First-principles data

[ωB97M-V//r2SCAN+rVV10] amorphous HfO2 surface bearing 6.7 OH groups per nm², reaction [C2H5O]* + Hf(NEtMe)4 → NEtMe* + [C2H5O]Hf(NEtMe)3 (Hf(NEtMe)4 = tetrakis(ethylmethylamido)hafnium) at a full inhibitor layer of ethanol (bound by EtOH + OH* → C2H5O* + H2O; 5.9 per nm²), 1.19 nm² cell (remark: not checked against measurements; one patch of a glass that a learned potential made): reaction energy (from the separated reactants to the adsorbed products) = -0.38 eV, reaction energy (from the separated reactants to the separated products) = 0.35 eV
[r2SCAN+rVV10] clean TiN(100) surface, reaction [C6H6N]* + AlHMe2 → Me* + [C6H6N]AlHMe* (AlHMe2 = hydridodimethylaluminium) at a full inhibitor layer of aniline (bound by aniline → C6H6N* + ½ H2; 4.5 per nm²), less one molecule per cell,, 1.78 nm² cell (remark: not checked against measurements): reaction energy (from the separated reactants to the separated products) = 1.38 eV
[ωB97M-V//r2SCAN+rVV10] amorphous SiO2 with 4.1 OH per nm², reaction O-[C10H23Si]* + HfCl4 → O-HfCl3* + [C10H23Si]Cl at a full inhibitor layer of (dimethylamino)dimethyl(octyl)silane (bound by SiMe2(nOct)(NMe2) + H* → SiC10H23* + C2H7N; 2.8 per nm²), 1.45 nm² cell (remark: not checked against measurements; one patch of a glass that a learned potential made; the slab has a lower form): reaction energy (from the separated reactants to the adsorbed products) = 0.92 eV, reaction energy (from the separated reactants to the separated products) = 0.88 eV
[optB88-vdW//r2SCAN+rVV10] Cu(100) + ½ ML Cl (4-fold hollow, c(2×2)), reaction MoO2Cl2 → MoOCl2* + O*, 1.01 nm² cell (remark: not checked against measurements): reaction energy (from the separated reactants to the adsorbed products) = 1.56 eV